Computed values

Formula, Symmetry, Case, Method, Remark, Result
isolated system of one neutral nickel atom and one neutral cesium atom, -, "lowest-energy electronic solution found, head-on encounter, energy as ECM", scalar-relativistic CCSD(T), "not checked against measurements; less sure, as one determinant describes the pair poorly", minimum internuclear distance at a collision energy of 1 eV 2.000 Å; minimum internuclear distance at a collision energy of 3000 eV 0.4553 Å
hexagonal Si3N4, P6_3/m, "β-Si3N4 structure, (01-10)[0001] shear, other stress components relaxed", DFT (r2SCAN), not checked against measurements, engineering shear strain at peak shear stress 23.8 %
the gas-phase dissociative ionization e⁻ + MoO2F2 → MoOF2 + O⁺ + 2 e⁻, -, -, r2SCAN-D4//ωB97X-D3(BJ), not checked against measurements, thermodynamic threshold energy at 0 K 20.37 eV
interstitial chlorine in amorphous indium zinc oxide (In:Zn = 2:1), -, "site where the -1 charge state is a chloride anion, Cl coordinated to one Zn at 2.61 Å and two In at 2.69 and 2.91 Å, EF at the conduction band edge, with respect to 1/2 Cl2", HISS, a learned potential made the glass; not checked against measurements; one site in one model, formation energy of the defect in the -1 charge state -1.13 eV
substitutional Al at the Si site in an amorphous SiO2 stack between Ru(0001) electrodes with 1.1 extra O/nm², -, "2.6 Å from the electrode's outer plane at interface 1, at a site bonded to 4 O, 10.5×10¹³ per cm²", DFT (PBEsol), one site in one model; not checked against measurements, formation energy at the electrode's Fermi level (against fcc Al and Si) -0.35 eV
unsupported (110) slab of rutile TiO2 (space group P42/mnm) containing 3 cation layers, -, bare surfaces, r2SCAN+rVV10, not checked against measurements, ECoN in cation layer 1 from the surface (mean of both sides) 5.1; ECoN in cation layer 2 from the surface (mean of both sides) 5.8
C solute atom at the [001] symmetric tilt Σ5 (210) grain boundary in face-centred cubic Ir, -, one segregated atom for every 0.83 nm² of boundary, DFT (r2SCAN), only its sign was checked against measurements; the fracture surfaces are metastable, "effect of solute on work of separation, per solute atom, Rice-Wang (positive = cohesion-enhancing, negative = embrittling), ground-state solute site on either fracture surface -1.29 eV; ΔW_sep per unit area with the solute on its preferred fracture surface, at the most stable site -0.25 J/m²"
Ru(EtCp)(dmpd) adsorbed on Ru(0001) precovered with 1.3 (EtCp) per nm², -, "1.59 nm² cell, dmpd: 2,4-dimethylpentadienyl", rev-vdW-DF2, -, net atoms-in-molecules (AIM) charge of the adsorbate -0.09 e; adsorption-induced work function change -0.59 eV; highest harmonic vibrational frequency of the adsorbate 3123 cm^-1
free-standing (011) slab of polar orthorhombic (Pca21) HfO2 with 8 cation layers, -, "polar c axis, -1.5% in-plane biaxial strain, 1 OH⁻ on the P+ face and 1 H⁺ on the P− face per 36 Å²", HSE06 on r2SCAN+rVV10 geometries, not checked against measurements, "specific surface energy (mean of both faces, relative to the equally strained crystal and free H2O at 0 K) 1.11 J/m²; energy relative to the bulk monoclinic (P21/c) phase without strain and free H2O at 0 K 404.5 meV per cation; energy of the corresponding bulk at the same strain with respect to unstrained monoclinic (P21/c) bulk 93.6 meV per cation"
the aqueous cleavage of the Si-O bond of Si(OH)3-OSi(OH)3 (a cluster model of SiO2) by water (helped by H3PO4), -, "3 further explicit waters, etchant at 1 mol/L, associative path", LC-ωPBE-D3(BJ)/SMD//B3LYP-D4, this method missed its lab check, "reactant-complex free energy at 25 °C, referenced to the free reactants -0.1 kJ mol⁻¹; G(TS1) − G(separated reactants) for Si–O formation at 25 °C 63.7 kJ mol⁻¹; free energy of intermediate 1 (adduct) at 25 °C with respect to the separated reactants 57.6 kJ mol⁻¹; ΔG‡(TS3) relative to separated reactants (Si–O scission + 2 H transfers, 25 °C) 89.9 kJ mol⁻¹; free energy of the product complex with respect to the isolated reactants at 25 °C 18.5 kJ mol⁻¹"
MoCl5(a) + H(a) → MoCl4(a) + HCl(a) on Mo5Si3(110) (Si-terminated), -, -, harmonic transition-state theory on r2SCAN+rVV10//rev-vdW-DF2, "the same calculation in rev-vdW-DF2 missed its lab check on barriers; a bond is so stretched that an adsorbate may be little more than its pieces; only an estimate, as no saddle converged; further bonds break past the saddle", "lg(k_rev/s⁻¹) at 300 °C, site-normalised, unit coverages -0.7"
amorphous In-Zn-O with In:Zn = 5:1, -, "In atom (bonded to 5 O; 3.52 Å from the defect) at an O vacancy (charge 0; the missing O was bonded to 1 In and 2 Zn; nearest metals In at 1.7 Å, Zn at 1.7 Å, Zn at 2.6 Å, In at 3.5 Å and In at 3.6 Å)", HSE06 on r2SCAN geometries, "such values missed their lab check, which had only other elements; a learned potential made the glass", indium-115 quadrupolar coupling C_Q 206 MHz
F-for-O substitution in a freestanding monolayer of SnO, -, -, r2SCAN+rVV10 with spin–orbit coupling, such values missed their lab check, (+/0) CTL above the VBM 1.91 eV; donor ionization energy (+/0) 1.49 eV; vacuum-aligned ε(+1/0) -3.95 eV; acceptor ionization energy (0/−) 2.70 eV; (0/−) CTL below the CBM 0.71 eV; vacuum-aligned ε(0/-1) -3.16 eV
gaseous Fe(CO)2, -, name: dicarbonyliron, B2GP-PLYP-D3(BJ)//ωB97X-D3(BJ), not checked against measurements; spin-contaminated, vertical ionization energy 6.94 eV
cubic C, Fd-3m, Sc_C, r2SCAN with HSE06 band edges, this method missed its lab check, lower end of the stable charge-state range -1 e
rutile-type TiO2 with 2 substitutional Al on the Ti sublattice and 1 vacancy on the O sublattice per 8-formula-unit cell, -, "most stable candidate in the search, +1% biaxially strained (001) layer with Cm symmetry, rutile prototype axes with b ≥ a", DFT (PBEsol), not checked against measurements, lattice parameter along the a axis 4.594 Å; length of lattice vector b 4.594 Å; unit-cell dimension c 2.930 Å; V/Z 30.90 Å3; maximum lattice angle deviation from 90° 1.9 °